Calculated properties

Formula & Space group & Functional & Lowest zone-center optical phonon frequency (negative if imaginary) [1/cm] \\
\hline
CaLaAuCu & F-43m & SOGGA & 54.19 \\